Computed values

Crystal & Symmetry & System & Theory & Remark & E$_{surf}$ [J m⁻²] \\
\hline
Y$_4$Rh$_3$PtSbTe$_3$(21$\bar{3}$1) surface & R3m & - & r2SCAN+rVV10 & - & 1.36 \\
LaMg$_3$(110) surface & Fm$\bar{3}$m & - & r2SCAN & - & 0.91 \\
TiTaB$_2$(001) surface & Amm2 & - & r2SCAN & - & 3.05 \\
Au$_2$Bi$_3$(0001) surface & P6$_3$/mmc & - & r2SCAN+rVV10 & - & 0.66 \\
In2O3 & Pbcn & (001) surface & r2SCAN & - & 1.48 \\
Bi$_2$PTe$_3$Br$_3$(10$\bar{1}$2) surface & P31m & - & r2SCAN+rVV10 & perhaps lowered by a distortion & 0.34 \\
BaAl$_2$Sb$_4$(40$\bar{1}$) surface & C2/m & - & r2SCAN+rVV10 & - & 0.36 \\
Na3C6S & P21/m & (001) surface & PBEsol & - & 0.24 \\
Nb$_4$BAs$_3$(10$\bar{1}$2) surface & P6$_3$/mmc & - & PBEsol & - & 2.39 \\
Au$_3$SbS$_3$(10$\bar{1}$1) surface & R3c & - & r2SCAN+rVV10 & may be polar & 0.64 \\
Sr$_4$Sb$_2$Te(100) surface & I$\bar{4}$2d & another termination & r2SCAN+rVV10 & may be polar & 0.86 \\
BaNi2Ge2 & I4/mmm & (103) surface, no spin & r2SCAN & - & 0.75 \\
Cu2Mg2Hg3CdGa2Te10 & C2 & (10-1) surface & r2SCAN & - & 0.27 \\
PbSbPS(10$\bar{1}$4) surface & R3m & - & r2SCAN & - & 0.28 \\
ordered CdSb$_{0.75}$As$_{0.25}$(11$\bar{1}$) surface & P2$_1$ & - & r2SCAN+rVV10 & - & 0.55 \\
Zr$_2$Si$_3$(116) surface & I$\bar{4}$m2 & - & r2SCAN & - & 1.68 \\
RuPtAl$_2$(110) surface & P4/mmm & - & r2SCAN & - & 1.89 \\
CsGe$_2$Br$_5$(110) surface & P1 & - & r2SCAN+rVV10 & - & 0.19 \\
tetragonal yttrium pyrogermanate(001) surface & - & - & r2SCAN+rVV10 & - & 1.36 \\
YB(0001) surface & R$\bar{3}$m & - & r2SCAN+D4 & - & 1.00 \\
CsZnGaTe$_3$(001) surface & C2/c & - & r2SCAN & - & 0.15 \\
MgBe$_2$V$_2$O$_8$(01$\bar{1}$1) surface & P$\bar{3}$ & - & r2SCAN & - & 0.55 \\
MgBeSi(210) surface & F$\bar{4}$3m & - & r2SCAN & - & 1.15 \\
KAuS(100) surface & Ccc2 & - & r2SCAN & - & 0.24 \\